With DFT-PBE, we obtain for MnNi2O3 (space group P-3m1, no. 164) an electronic DOS in a window of about ±0.2 eV centered on the Fermi energy of 0.810 states/eV per atom, a spin polarization P close to the Fermi level of -2.73 % and a highest spin moment of any atom of 4.099 Bohr magnetons. With AM05, we obtain for MnCo3Ni (space group R3m, no. 160) (at p = 4 GPa) an electronic DOS in a window of about ±0.2 eV centered on the Fermi energy of 1.372 states/eV per atom, a spin polarization P close to the Fermi level of -18.92 % and a highest spin moment of any atom of 1.504 Bohr magnetons. With PBE+D3(BJ), we obtain for ordered Ta0.5Nb0.5SSe (space group P3m1, no. 156) an electronic DOS in a window of about ±0.2 eV centered on the Fermi energy of 0.850 states/eV per atom. With rSCAN, we obtain for a sheet of FeRhO4 an electronic DOS in a window of about ±0.2 eV centered on the Fermi energy of 0.400 states/eV per atom, a spin polarization P close to the Fermi level of -10.33 % and a highest spin moment of any atom of 2.385 Bohr magnetons. With DFT-r2SCAN, we obtain for Ti3HfCN3 (space group Amm2) an electronic DOS in a window of about ±0.2 eV centered on the Fermi energy of 0.367 states/eV per atom. Calculations on Ru2GeO (space group P-6m2, no. 187) with WC yield an electronic DOS in a window of about ±0.2 eV centered on the Fermi energy of 1.036 states/eV per atom. With PBEsol+D3(BJ), we obtain for AuSn2Sb2 (space group C222) (-1.5% uniaxial strain along [100]) an electronic DOS in a window of about ±0.2 eV centered on the Fermi energy of 0.471 states/eV per atom. With DFT-PBEsol, we obtain for HfTi2TaSi4 (space group Pmmm, no. 47) (at p = 4 GPa) an electronic DOS in a window of about ±0.2 eV centered on the Fermi energy of 0.546 states/eV per atom. Calculations on ordered Zr0.25Ti0.75N (space group R-3m, no. 166) (+1.6% equibiaxial strain in (0001), other strain components zero) with DFT-PBEsol yield an electronic DOS in a window of about ±0.2 eV centered on the Fermi energy of 0.409 states/eV per atom, an energy relative to the unstrained structure of 9.775 meV per atom and a mean in-plane stress (negative in compression) of 9.802 GPa. Calculations on cubic TiC with DFT-r2SCAN yield an electronic DOS in a window of about ±0.2 eV centered on the Fermi energy of 0.129 states/eV per atom and a melting temperature of 3286 K. As measured, it has a melting point of 3140 °C (approximate). Calculations on VRh3 (space group Pm-3m, no. 221) with DFT-PBE yield an electronic DOS in a window of about ±0.2 eV centered on the Fermi energy of 0.597 states/eV per atom and a mean magnitude of the group velocity on the Fermi surface of 4.822 10⁵ m/s. Calculations on ordered Si0.5Sn0.5 (space group P6_3/mmc, no. 194) with optB88-vdW yield an electronic DOS in a window of about ±0.2 eV centered on the Fermi energy of 0.529 states/eV per atom and a mean magnitude of the group velocity on the Fermi surface of 9.303 10⁵ m/s. Calculations on Ni4GeSi3 (space group R3) with DFT-PBEsol yield an electronic DOS in a window of about ±0.2 eV centered on the Fermi energy of 0.359 states/eV per atom. With DFT (LDA), we obtain for Ga2B2N3Sb (space group Pmm2, no. 25) (remark: doubtful) an electronic DOS in a window of about ±0.2 eV centered on the Fermi energy of 0.049 states/eV per atom. Calculations on NiTeSe (space group P3m1, no. 156) (uniaxial strain ε = +1% along [0001]) with DFT-PBE yield an electronic DOS in a window of about ±0.2 eV centered on the Fermi energy of 0.522 states/eV per atom, a mean magnitude of the group velocity on the Fermi surface of 4.983 10⁵ m/s, an energy relative to the unstrained structure of 0.393 meV per atom and a stress along the uniaxial loading direction (positive for tension) of 0.582 GPa. With DFT-r2SCAN, we obtain for MnFeNi (space group P3m1, no. 156) (uniaxial strain ε = -0.75% along [0001]) an electronic DOS in a window of about ±0.2 eV centered on the Fermi energy of 1.186 states/eV per atom and a mean magnitude of the group velocity on the Fermi surface of 2.932 10⁵ m/s. With DFT-PBEsol, we obtain for Fe6CoPdNi2 (space group P4mm, no. 99) (uniaxial strain ε = -1.5% along [100]) an electronic DOS in a window of about ±0.2 eV centered on the Fermi energy of 0.912 states/eV per atom, a spin polarization P close to the Fermi level of -44.84 %, a highest spin moment of any atom of 2.747 Bohr magnetons, an energy relative to the unstrained structure of 1.073 meV per atom and a stress along the uniaxial loading direction (positive for tension) of -2.048 GPa. Calculations on RhNi2Cu (space group Cmmm, no. 65) with DFT-PBEsol yield an electronic DOS in a window of about ±0.2 eV centered on the Fermi energy of 1.493 states/eV per atom, a mean magnitude of the group velocity on the Fermi surface of 2.400 10⁵ m/s and a highest spin moment of any atom of 0.182 Bohr magnetons. With DFT-PBEsol, we obtain for L12 Pt3In (space group Pm-3m, no. 221) an electronic DOS in a window of about ±0.2 eV centered on the Fermi energy of 0.751 states/eV per atom, a mean magnitude of the group velocity on the Fermi surface of 3.918 10⁵ m/s, an arithmetic mean of the Voigt and Reuss shear moduli of 76.37 GPa, a VRH-averaged elastic modulus E of 206.2 GPa, a C11 of 300.3 GPa and a C12 of 194.2 GPa. With DFT-PBEsol, we obtain for Pt2GeSi (space group Pmc21) (-1.2% uniaxial strain along [001]) an electronic DOS in a window of about ±0.2 eV centered on the Fermi energy of 0.239 states/eV per atom, an energy relative to the unstrained structure of 1.364 meV per atom and a stress along the uniaxial loading direction (positive for tension) of -2.128 GPa. Calculations on MnCoNi2 (space group C2/m, no. 12) with LAK yield an electronic DOS in a window of about ±0.2 eV centered on the Fermi energy of 0.643 states/eV per atom, a mean magnitude of the group velocity on the Fermi surface of 3.783 10⁵ m/s, a spin polarization P close to the Fermi level of -55.85 % and a highest spin moment of any atom of 3.279 Bohr magnetons. Calculations on PbSi2CGe2 (space group Imm2) with TPSS yield an electronic DOS in a window of about ±0.2 eV centered on the Fermi energy of 0.343 states/eV per atom. With DFT-PBE, we obtain for a sheet of CoFePBr an electronic DOS in a window of about ±0.2 eV centered on the Fermi energy of 0.645 states/eV per atom. With DFT-PBEsol, we obtain for HfZrMo4 (space group F-43m) an electronic DOS in a window of about ±0.2 eV centered on the Fermi energy of 0.541 states/eV per atom.